Crystal  Space group  System  Method  Remark  Result
Cu3Sn  P63/mmc  uniaxial [1-100] strain of +3%  r2SCAN+D3(BJ)-ATM  -  density of states within about 0.2 eV of the Fermi level 0.266 states/eV per atom; uniaxial stress, positive in tension 2.352 GPa
AgZnGaAs2  P2/m  -  DFT-r2SCAN  -  density of states within about 0.2 eV of the Fermi level 0.323 states/eV per atom
PdPtTe2  Pmmm  uniaxial [001] strain of +1.5%  DFT-PBE  -  density of states within about 0.2 eV of the Fermi level 0.220 states/eV per atom; mean Fermi velocity 4.656 10⁵ m/s; energy relative to the unstrained cell 1.363 meV/atom; uniaxial stress, positive in tension 0.923 GPa
Sb2Te3  C2/c  2 GPa  DFT (LDA)  doubtful  density of states within about 0.2 eV of the Fermi level 0.393 states/eV per atom